When Ca$_{2}$AgSi$_{3}$ (Fmmm, #69) is calculated with r2SCAN, the mean density of states in a window of roughly ±0.4 eV centred on E$_{F}$ is 0.191 states/eV per atom. When Rh2B (Pnma) is calculated with r2SCAN, the mean density of states in a window of roughly ±0.4 eV centred on E$_{F}$ is 0.711 states/eV per atom. We ran r2SCAN on Ti$_{5}$TaAl$_{2}$C$_{4}$ (P-3m1, #164) and found that its mean density of states in a window of roughly ±0.4 eV centred on E$_{F}$ is 0.329 states/eV per atom. We ran r²SCAN+SOC on the point defect $\mathrm{V_{Sc}}^{0}$ (site 3 of 3) in ordered ScTe$_{0.25}$Se$_{0.75}$ (Pmmm, #47) (32-atom simulation cell) and found that its mean density of states in a window of roughly ±0.4 eV centred on E$_{F}$ is 0.596 states/eV per atom. When the point defect $\mathrm{V_{Ti}}^{0}$ (site 3 of 3) in Zr$_{2}$Ti$_{3}$NbN$_{6}$ (Pm, #6) (24-atom simulation cell) is calculated with r2SCAN, the mean density of states in a window of roughly ±0.4 eV centred on E$_{F}$ is 0.340 states/eV per atom. We ran HISS on the point defect $\mathrm{As_{Sb}}$ (site 1 of 3) in hexagonal Sb$_{2}$Te (site fraction 1/24) (remark: doubtful) and found that its mean density of states in a window of roughly ±0.4 eV centred on E$_{F}$ is 0.102 states/eV per atom. When the point defect $\mathrm{Br_{S}}$ in 3R-lithium titanium disulfide (R-3m, #166) (dopant: Br, 3.12%) is calculated with HSE06 (remark: doubtful: the cells may differ in a second way, such as a distortion that only some of them made, so their differences needn't come from the stated change), the mean density of states in a window of roughly ±0.4 eV centred on E$_{F}$ is 0.250 states/eV per atom. When the point defect $\mathrm{V_{Sc}}^{0}$ in Sc$_{4}$TiAl$_{3}$ (P4/mmm, #123) (32-atom simulation cell) is calculated with r2SCAN, the mean density of states in a window of roughly ±0.4 eV centred on E$_{F}$ is 0.596 states/eV per atom, the spin polarization near E$_{F}$ is 4.12 %, the net spin magnetic moment per cell is 12.52 μB and the maximum site-projected spin moment is 1.622 μB. When Al substituting for Zn (site 1 of 3) in Ca2PdZn4Si3 (P-4m2) (1 in 12) is calculated with HSEsol, the mean density of states in a window of roughly ±0.4 eV centred on E$_{F}$ is 0.236 states/eV per atom. We ran HSE12s on the point defect $\mathrm{Cd_{Au}}$ in BaAu$_{2}$Sn (R-3m, #166) (site fraction 1/16) and found that its mean density of states in a window of roughly ±0.4 eV centred on E$_{F}$ is 0.321 states/eV per atom. We ran HISS on a neutral Sc vacancy in Sc6ZrS8 (Fm-3m) (30-atom cell) and found that its mean density of states in a window of roughly ±0.4 eV centred on E$_{F}$ is 0.345 states/eV per atom. When CaPtGa$_{6}$ (P4/mmm, #123) is calculated with r2SCAN, the mean density of states in a window of roughly ±0.4 eV centred on E$_{F}$ is 0.270 states/eV per atom. When the point defect $\mathrm{V_{Rh}}^{0}$ in Li$_{2}$RhGa (F-43m, #216) (32-atom simulation cell) is calculated with vdW-DF, the mean density of states in a window of roughly ±0.4 eV centred on E$_{F}$ is 0.344 states/eV per atom. We ran vdW-DF-cx on the point defect $\mathrm{Mo_{Ni}}$ in Cu3Au-type MnNi$_{3}$ (dopant: Mo, 16.7%) (remark: doubtful: the average over energy may be far from the value at the Fermi level itself, and can even change the other way) and found that its mean density of states in a window of roughly ±0.4 eV centred on E$_{F}$ is 1.007 states/eV per atom and its spin polarization near E$_{F}$ is -8.13 %. We ran r2SCAN on Cu$_{6}$CrO$_{8}$ (Fm-3m, #225) (remark: doubtful: the cells may be in different spin or electronic states, so their differences needn't come from the stated change) and found that its mean density of states in a window of roughly ±0.4 eV centred on E$_{F}$ is 0.379 states/eV per atom, its spin polarization near E$_{F}$ is 1.21 % and its maximum site-projected spin moment is 2.488 μB. When YbPtSb (F-43m, #216) is calculated with HSE06, the mean density of states in a window of roughly ±0.4 eV centred on E$_{F}$ is 1.355 states/eV per atom. When Cd substituting for Al (site 2 of 3) in La2PtCu3Al4 (P-4m2) (1 in 16) is calculated with r²SCAN+SOC, the mean density of states in a window of roughly ±0.4 eV centred on E$_{F}$ is 0.610 states/eV per atom. We ran SG4 on the point defect $\mathrm{Zn_{Ga}}$ in Ti$_{2}$Ni$_{4}$CdGa (P4/mmm, #123) (site fraction 1/4) and found that its mean density of states in a window of roughly ±0.4 eV centred on E$_{F}$ is 0.953 states/eV per atom. We ran HSE06 on the point defect $\mathrm{Ni_{Co}}$ in CoSi$_{4}$ (P3$_{1}$21, #152) (site fraction 1/6) and found that its mean density of states in a window of roughly ±0.4 eV centred on E$_{F}$ is 0.175 states/eV per atom. We ran r2SCAN on Pd$_{5}$Au$_{4}$Ag$_{2}$ (P-1, #2) and found that its mean density of states in a window of roughly ±0.4 eV centred on E$_{F}$ is 0.569 states/eV per atom. When the point defect $\mathrm{P_{N}}$ (site 3 of 4) in Ta$_{3}$W$_{3}$C$_{2}$N$_{4}$ (P3m1, #156) (site fraction 1/16) is calculated with r2SCAN, the mean density of states in a window of roughly ±0.4 eV centred on E$_{F}$ is 0.164 states/eV per atom. We ran HSE06 on Zr$_{6}$NO$_{2}$ (Pnnm, #58) and found that its mean density of states in a window of roughly ±0.4 eV centred on E$_{F}$ is 0.412 states/eV per atom. When the point defect $\mathrm{V_{Sn}}^{0}$ in YPdSn (P31m, #157) (27-atom simulation cell) is calculated with HISS, the mean density of states in a window of roughly ±0.4 eV centred on E$_{F}$ is 0.371 states/eV per atom. We ran r2SCAN on V substituting for Hf in HfNiP (Pnma) (1 in 8) and found that its mean density of states in a window of roughly ±0.4 eV centred on E$_{F}$ is 0.497 states/eV per atom. We ran r2SCAN on TaSe2 (P-6m2) and found that its mean density of states in a window of roughly ±0.4 eV centred on E$_{F}$ is 0.636 states/eV per atom. We ran MS1 on the point defect $\mathrm{N_{S}}$ (site 1 of 3) in Ta$_{4}$MoS$_{3}$Se$_{7}$ (Cm, #8) (site fraction 1/9) and found that its mean density of states in a window of roughly ±0.4 eV centred on E$_{F}$ is 0.485 states/eV per atom. We ran HSE06 on the point defect $\mathrm{Sr_{La}}$ (next to 1 Bi, 2 Ge and 3 Te) in La$_{4}$GeBiTe$_{2}$ (P2/m, #10) (site fraction 1/16) and found that its mean density of states in a window of roughly ±0.4 eV centred on E$_{F}$ is 0.245 states/eV per atom. When HfZr$_{4}$In (P2/m, #10) is calculated with r²SCAN+SOC, the mean density of states in a window of roughly ±0.4 eV centred on E$_{F}$ is 1.080 states/eV per atom. When Pt$_{2}$AgCuAl$_{4}$ (Pmm2, #25) is calculated with r2SCAN, the mean density of states in a window of roughly ±0.4 eV centred on E$_{F}$ is 0.275 states/eV per atom. When the point defect $\mathrm{Al_{Ge}}$ (5-fold site) in LaCuNiGe$_{2}$ (Cmme, #67) (site fraction 1/12) is calculated with LDA, the mean density of states in a window of roughly ±0.4 eV centred on E$_{F}$ is 0.466 states/eV per atom. We ran TASK on nickel(II) sulfide (NiS) (P4$_{2}$/mmc, #131) and found that its mean density of states in a window of roughly ±0.4 eV centred on E$_{F}$ is 0.469 states/eV per atom. We ran r²SCAN+D3(BJ)-ATM+SOC on a neutral Ga-on-Cu antisite (next to 7 Cu, 4 Ga and 1 Ge) in Cu4GaGe (C2/m) (24-atom cell) and found that its mean density of states in a window of roughly ±0.4 eV centred on E$_{F}$ is 0.214 states/eV per atom.